Calculated properties

RPBE on rescaled rev-vdW-DF2 geometries gives S diffusion toward the bulk at the Ru(10-11) surface (sulfur at 1.5 atoms/nm², surface-to-subsurface, from the lowest-energy surface site to the lowest-energy site 2.15–4.3 Å deep) (remark: not checked against measurements; the saddle leads to a state with a displaced host atom) a ZPE-uncorrected overall barrier of 5.74 eV. RPBE//r²SCAN+rVV10 predicts that the reaction O-Co(acac)2* + H2O → O-Co(OH)(acac)* + Hacac (co-reactant's ligand exchange; following O-H* + Co(acac)3 → O-Co(acac)2* + Hacac; the grafted Co is bonded to one O and one OH of the surface) on hydroxylated α-cristobalite SiO2(101) with 4.9 single silanols per nm² (cell cross-section 1.63 nm² parallel to the surface) (remark: r2SCAN+rVV10 missed its lab check on barriers; a lower path may exist; a spin crossing wasn't calculated; a structure isn't fully relaxed; its electronic state is in doubt) has an overall activation energy, largest rise from any state to a later one, with desorption included of 1.47 eV. ωB97M-V//r²SCAN+rVV10 gives the ligand transfer F* + AlCl(CH3)2 → CH3* + AlFCl(CH3), which hands CH3 to a top Al atom (originally bonded to 3 O and 3 F; already with 1 CH3 in place of as many F) on fluorinated α-Al2O3(0001) with 15.3 F/nm² (simulation cell with a 1.37 nm² cross-section parallel to the surface) (remark: r2SCAN+rVV10 missed its lab check on barriers; a lower path may exist; a surface atom is also pulled from its site; other bonds change too; the product has a lower form) an overall energy barrier, desorption included (largest energy rise from any state to any later state) of 2.26 eV. BEEF-vdW on rescaled rev-vdW-DF2 geometries gives inward migration of S at Al-terminated γ-TiAl(110) (indices of the four-atom cell, 1.5 S atoms/nm², from its most stable site on the surface to that up to 2.15 Å deep) (remark: not checked against measurements; the saddle leads to a state with a displaced host atom) a ZPE-uncorrected overall barrier of 3.11 eV. HSE06-D3(BJ)//r²SCAN+rVV10 predicts that the ligand transfer Cl* + Si(CH3)3(NMe2) → NMe2* + SiCl(CH3)3, which hands NMe2 to a top Mg atom (originally bonded to 5 Cl) on MgCl2 (10-14) surface (simulation cell with a 1.56 nm² cross-section parallel to the surface) (remark: r2SCAN+rVV10 missed its lab check on barriers; includes a rearrangement after desorption) has an overall energy barrier, desorption included (largest energy rise from any state to any later state) of 2.30 eV. RPBE//r²SCAN+rVV10 predicts that the etch step *TaOCl + *Cl → TaOCl2(g) (the Ta is an adatom, and takes Cl from the terrace) on Ta(110) with its terrace covered by 0.8 Cl per nm² (simulation cell with a 1.23 nm² cross-section parallel to the surface) (remark: not checked against measurements; a higher saddle may lie on the way; the open-shell product is less sure) has an overall energy barrier, desorption included (largest energy rise from any state to any later state) of 3.69 eV. rev-vdW-DF2//r²SCAN+rVV10 predicts that the ligand transfer F* + NbCl5 → Cl* + NbFCl4, which hands Cl to a top Zr atom (originally bonded to 5 F and 3 O) on m-ZrO2(-111) fluorinated to 18.0 F per nm² (simulation cell with a 1.33 nm² cross-section parallel to the surface) (remark: r2SCAN+rVV10 missed its lab check on barriers; a higher saddle may lie on the way; other bonds change too; the product has a lower form; the starting site has a lower form; the surface is metastable, as it has a lower form) has an overall energy barrier, desorption included (largest energy rise from any state to any later state) of 1.52 eV. HSE06-D3(BJ)//r²SCAN+rVV10 gives the ligand transfer F* + Al(C2H5)3 → C2H5* + AlF(C2H5)2, which hands C2H5 to a top Hf atom (originally bonded to 6 F) on amorphous form of HfF4 (simulation cell with a 1.39 nm² cross-section parallel to the surface) (remark: r2SCAN+rVV10 missed its lab check on barriers; a higher saddle may lie on the way; a lower path may exist; a more strongly bound state lies off this path; one site of one small amorphous model) an overall energy barrier, desorption included (largest energy rise from any state to any later state) of 1.99 eV. rev-vdW-DF2 gives outward diffusion of O at the Al-terminated NiAl(100) surface (1.5 O atoms/nm², from its most stable site up to 2.15 Å deep to that on the surface) (remark: not checked against measurements; run without spin, though it may be magnetic) a ZPE-uncorrected overall barrier of 0.60 eV, a ZPE correction to the activation energy of -0.03 eV and a pre-exponential factor at 300 °C of 9.4e+12 s⁻¹. r²SCAN+rVV10 gives the reaction H* + H* → H2(g) (recombinative desorption; both atoms leave one Si atom) with both atoms from the first of two neighbouring top atoms that aren't dimerised (SiH-H and SiH-H) on hydrogen-passivated silicon (001) 2×1 surface at −1.5% strain parallel to the surface (cell cross-section 2.29 nm² parallel to the surface) (remark: this method missed its lab check on barriers; a higher saddle may lie on the way; includes a rearrangement after desorption) an overall activation energy, largest rise from any state to a later one, with desorption included of 1.94 eV. RPBE//r²SCAN+rVV10 predicts that the ligand transfer F* + AlCl(CH3)2 → Cl* + AlF(CH3)2, which hands Cl to the added Zn atom (originally bonded to 5 F) on ZnF2(110) + 1 ZnF2 unit (simulation cell with a 1.65 nm² cross-section parallel to the surface) (remark: r2SCAN+rVV10 missed its lab check on barriers; a higher saddle may lie on the way; the product has a lower form) has an overall energy barrier, desorption included (largest energy rise from any state to any later state) of 0.84 eV. ωB97M-V//r²SCAN+rVV10 gives the ligand transfer F* + BCl3 → Cl* + BFCl2, which hands Cl to a top Cd atom (originally bonded to 7 F) on CdF2 (111) surface (simulation cell with a 1.50 nm² cross-section parallel to the surface) (remark: r2SCAN+rVV10 missed its lab check on barriers; a barrierless path may exist; a more strongly bound state lies off this path; the saddle may be that of another motion) an overall energy barrier, desorption included (largest energy rise from any state to any later state) of 0.31 eV. rev-vdW-DF2//r²SCAN+rVV10 predicts that the ligand transfer F* + B(OCH3)3 → OCH3* + BF(OCH3)2, which hands OCH3 to a top La atom (originally bonded to 9 F) on LaF3 (0001) surface (simulation cell with a 1.33 nm² cross-section parallel to the surface) (remark: r2SCAN+rVV10 missed its lab check on barriers; a higher saddle may lie on the way; a lower path may exist; other bonds change too; the saddle covers only a later part of the step) has an overall energy barrier, desorption included (largest energy rise from any state to any later state) of 1.35 eV. r²SCAN+rVV10 gives the reaction O-H* + Ti(OiPr)4 → O-Ti(OiPr)3* + iPrOH (first ligand exchange) on hydroxylated ZnO (wurtzite) (0001), 5.6 bridging OH/nm^2 (cell cross-section 1.08 nm² parallel to the surface) (remark: this method missed its lab check on barriers; the polar slab has an unscreened field) an overall activation energy, largest rise from any state to a later one, with desorption included of 0.96 eV. HSE06-D3(BJ)//r²SCAN+rVV10 gives the reaction O-H* + SnMe(NMe2)3 → O-SnMe(NMe2)2* + HNMe2 (first ligand exchange) on hydroxylated (110) face of rutile SnO2 with 4.7 terminal OH and 4.7 bridging OH per nm² (cell cross-section 1.29 nm² parallel to the surface) (remark: r2SCAN+rVV10 missed its lab check on barriers; no saddle was found; sensitive to the slab's thickness; the barrier from the intact adsorbed state is unknown) an overall activation energy, largest rise from any state to a later one, with desorption included of 0.54 eV. r²SCAN+rVV10 predicts that the reaction O-H* + SnMe(NMe2)3 → O-SnMe(NMe2)2* + HNMe2 (first ligand exchange) on hydroxylated β-Ga2O3(010), with 5.8 terminal OH and 5.8 bridging OH per nm² (1.37 nm² cell) (remark: this method missed its lab check on barriers; a barrierless path may exist; the path ends above the lowest product, and the step's own rise may be far lower) has an overall activation energy, largest rise from any state to a later one, with desorption included of 1.12 eV.